Calculated properties

An O atom (bonded to 1 Ga at 1.81 Å, 1 Zn at 1.88 Å and 1 In at 2.16 Å; 1.7 Å into the amorphous InGaZnO4 from the interface) in a stack of a-Al2O3/a-InGaZnO4 stack was studied in PBEsol ΔSCF on HSE06 geometries (remark: atoms' shifts narrowly missed their lab check; one small model of the interface), where its O 1s core-electron binding energy shift (ΔCEBE), with the a-InGaZnO4 interior average set to zero equals -0.56 eV, its initial-state O 1s core-level shift with respect to the average line position inside the a-InGaZnO4 equals -0.89 eV and its ΔBE(O 1s) from final-state screening (vs. a-InGaZnO4 interior average) equals 0.33 eV.
Mo in an interstitial position (Mo_{i}) in zinc-blende BP was studied in r2SCAN meta-GGA, where its Q_Bader(Mo), q = +2 equals 0.77 e, its Q_Bader(Mo), q = +1 equals 0.69 e and its Q_Bader(Mo), q = 0 equals 0.62 e.
Within RPBE ΔSCF on r2SCAN+rVV10 geometries, an O atom (bonded to C; O-C 1.17 Å) of intact adsorbed Co(CO)3(NO) on clean (110) surface of NiAl (coverage 1.08 per nm²) (remark: not checked against measurements) is found to have a chemical shift of the oxygen 1s binding energy relative to oxygen bonded to carbon in Co(CO)3(NO) vapour, corrected by adding the work function of the adsorbate-free surface of -3.89 eV.
A surface O atom (bonded to H and 2 Hf, and to Sn of the adsorbate; 0.1 Å above the adsorbate-free surface's top heavy atom) beside the adsorbed product of the step O-H* + Sn(NMe2)4 → O-Sn(NMe2)3* + HNMe2 on hydroxylated m-HfO2(001) slab with 7.6 bridge-bonded OH per nm² of surface (coverage 0.95 per nm²) was studied in r2SCAN on r2SCAN+rVV10 geometries (remark: the product may have lower forms), where its Bader charge on O in the ground state equals -1.33 e and its Bader charge of O with the core hole (hole charge included) equals -0.85 e.
An isolated 1.35 nm thick (11-20) slab of hexagonal Ru (P63/mmc) (10 atomic layers) was studied in RPBE on rescaled r2SCAN geometries (remark: functionals differ widely on its moments), where its max. site magnetic moment equals 0.50 μB, its minimum local magnetic moment (negative if antiparallel to the largest) equals 0.00 μB and its sum of local magnetic moments per 20-atom cell equals 2.04 μB.
the reaction CH2C* → CHC* + H* on Si-terminated ZrSi2(021) (axes c < a < b) was studied in rev-vdW-DF2 (remark: this method missed its lab check), where its activation barrier relative to the adsorbed reactant equals 0.96 eV.
gaseous SnMe2Cl2 (name: dichlorodimethyltin) was studied in ωB97X-D3(BJ), where its vibrational zero-point energy equals 2.051 eV.
Within r2SCAN+rVV10, the removal of one surface atom as CuO(g) on O-adsorbed Cu(111) (θ = 18.2 O/nm², initially adsorbate-free surface) (0.66 nm² cell) (remark: not checked against measurements; a rebuilt layer, which a real surface needn't reach; an upper bound; r2SCAN+rVV10's magnetism here may be an artefact) is found to have an E_removal (easiest site found, any ligands from the surface) of 6.15 eV.
dissociative electron attachment to gas-phase FSO3H giving HOSFO⁻ (a weakly bound complex of fragments) + O (parent molecule: fluorosulfonic acid) was studied in B2GP-PLYP-D3(BJ)//ωB97X-D3(BJ) (remark: not checked against measurements), where its thermodynamic threshold energy at 0 K equals 1.97 eV.
the gas-phase reaction SiCl3(CH2CH2CH3) + cyclo[OSiH2OSiH2OSiH2] → SiCl2(CH2CH2CH3)(OSiH2OSiH2OSiH2Cl) (second reactant: a molecular model of a siloxane ring of three Si; surface modeled: silica) was studied in PBE0-D3(BJ)//ωB97X-D3(BJ) (remark: not checked against measurements; part of the path wasn't followed, so the barrier may be higher), where its enthalpy of the singlet transition state relative to the separated reactants at 298 K equals 109.6 kJ mol⁻¹.
thermal-mode ALD of CoSi, step 1 Co2(CO)8, step 2 SiH3Cl, on the CoSi(100) growth surface with both Co and Si in the terminating layer (doses: 10 Pa for 2 s then 100 Pa for 10 s, with 5 s purges) was studied in a mean-field microkinetic model on optB88-vdW//rev-vdW-DF2 (worse than guessing on published processes) (remark: this model missed its lab check; growth from the precursor alone may be false; the model has no sink for the precursor's carbon, so any that stays limits growth; self-limited growth, off the film's composition, with solid SiO2 favoured), where its net growth per cycle of cobalt at a deposition temperature of 100 °C equals 1.3 atoms/nm² and its net growth per cycle of silicon at a deposition temperature of 100 °C equals 0.00 atoms/nm².
Within r2SCAN+rVV10 with PBEsol's Born charges and ε∞, perovskite BaSnO3 ((001) film at -3% biaxial strain, space group I4/mcm, pseudocubic axes a ≤ b, single domain at 0 K and fixed strain) (remark: not checked against measurements) is found to have a directionally averaged static relative permittivity εr of 16.8, a zero-frequency dielectric constant for E ⊥ film plane of 21.7, an a-axis static dielectric constant of 14.3, a static permittivity in the b direction of 14.3 and a static dielectric tensor component εcc of 21.7.